compound	symmetry	system	functional	specific surface energy [J m⁻²]
zinc iridium fluoride ZnIrF$_6$	R-3	(10-11) surface plane, terminated by a half-occupied layer of Zn over F	DFT (r2SCAN)	0.61
barium nickel oxide Ba$_2$NiO$_4$	I4/mmm	(110) surface plane, terminated by a half-occupied layer of O over Ba$_2$NiO$_2$	DFT (r2SCAN)	0.66
Mg-Pd-Al compound MgPd$_3$Al$_2$	P4/mmm	(103) surface plane, terminated by Pd over MgPdAl$_2$	DFT (r2SCAN)	1.35
monoclinic 6H-perovskite Ba$_3$CaIr$_2$O$_9$	-	(130) surface plane, terminated by 3 O over Ba$_3$CaIr$_2$O$_3$	DFT (r2SCAN)	0.99
MgSO4	Cmcm	(111) surface, ending in half a plane of Mg over O, 2 O, S and MgO	DFT (r2SCAN)	0.66
rock-salt neodymium bismuthide	-	(100) surface plane, terminated by NdBi over NdBi	r2SCAN+rVV10	0.68
LaMg4Co	Pmma	(101) surface, ending in half a plane of Mg over La	DFT (r2SCAN)	0.82
SrPd2Bi2	P21/m	(010) surface, ending in SrPd2Bi2 over SrPd2Bi2	r2SCAN+rVV10	0.80